PBEsol on HSE06 geometries run on monoclinic HfO2 (P21/c), Ni on Hf's site, charge -2, spin 1, about C1 symmetry, nucleus: O with 2 Hf at 1.99 to 2.01 Å and 1 Ni at 2.05 Å, 2.05 Å from the atom with the most spin (remark: the sign means little, as η is near 1) finished: ¹⁷O quadrupole coupling constant = -1.48 MHz
r2SCAN on HSE06 geometries run on low quartz (SiO2), fluorine at the oxygen position complexed with tin at the silicon position, charge 0, spin 1/2, about C1 symmetry, nucleus: O with 1 Si at 1.59 Å and 1 Sn at 1.97 Å, 1.97 Å from the atom with the most spin finished: ¹⁷O quadrupole coupling constant = -4.64 MHz, integrated spin magnetization in the atom's Voronoi volume = 0.097 electrons